| Crystal | System | Theory | Anion switching displacement relative to the cations (mean) [Å] | Effective charge per anion over the polarization reversal path [e] |
|---|---|---|---|---|
| AlN (wurtzite), Ca content 8.33% and Ti content 8.33% of cation sites | -3% biaxially strained (0001) film, disorder represented by a single Al40Ca4Ti4N48 SQS, concerted polarization flip through the flat-layered hexagonal structure | r2SCAN+rVV10 | 1.282 | -2.92 |